{"compound": "amorphous Al2O3 surface with OH at an areal density of 7.2 nm⁻²", "system": "O atom (bonded to C and Si, and to Al of the surface) of intact adsorbed Si(OEt)4, coverage 0.45 per nm²", "method": "r2SCAN ΔSCF on r2SCAN+rVV10 geometries", "remark": "not checked against measurements; one small patch, and a learned potential made the glass; the surface is metastable, as it has a lower form", "O 1s BE shift from O bonded to C and Si in TEOS vapor [eV]": 1.05, "initial-state part of the O 1s shift (relative to O bonded to C and Si in gaseous Si(OEt)4) [eV]": 2.01, "final-state (screening) part of the O 1s shift (relative to O bonded to C and Si in gaseous Si(OEt)4) [eV]": -0.96}
{"compound": "rhombohedral yttrium oxyfluoride", "system": "point defect C_i", "method": "r²SCAN", "remark": "this charge state isn't settled", "shortest C–Y separation, defect charge -4 [Å]": 2.18}